Formula	Symmetry	Method	Result
La1 Mn1 N2	Pmmn, No. 59	r2SCAN+SOC	m_orb(Mn) for M ∥ [1 0.02 0] -0.010 μB; orbital magnetic moment of manganese with spins along c -0.007 μB
Cs1 Mn1 Sc1 Se3	Cmcm, No. 63	r2SCAN+SOC	m_orb(Mn) for M ∥ [0.04 1 0] 0.021 μB; m_orb(Mn) for M ∥ [1 0 0] 0.019 μB
Hf1 Ni1 Pt1 Rh1	Pmmm, No. 47	r2SCAN+SOC	orbital magnetic moment of nickel with spins along c 0.010 μB; orbital magnetic moment of rhodium with spins along c 0.015 μB
Co2 Hf2 Zn3	C2/m, No. 12	r2SCAN+SOC	m_orb(Hf) for M ∥ [1 0 −0.44] -0.003 μB; m_orb(Co) for M ∥ [1 0 −0.44] 0.063 μB; orbital magnetic moment of hafnium with spins along the b axis -0.008 μB